Calculated properties

formula  space group  system  expt.  theory  remark  result
TaSi2  I4/mmm  (001) surface, 16.3 Å film  TaSi2 (P6222): work function 4.71 eV (298 K)  PBE  -  electron work function 4.2 eV
CdZnMoWO₈  P2  -  -  PBE  doubtful  electron band mass 1.98 m0
MoFe2B4  Immm  Nb substituting for Mo, 1 in 5  -  PBEsol  -  unit cell dimension a 2.965 Å; length of lattice vector b 3.073 Å; c-axis length 12.50 Å; average distance from the dopant site to its 12 nearest neighbors 2.378 Å; relative change in volume per atom 0.690 %
HfTiO₄  P2₁/m  -  -  SevenNet-l3i5 (machine-learned potential)  doubtful: it relaxed to a cell whose proportions differ from the given one's by over 8%  V/N 11 A^3/atom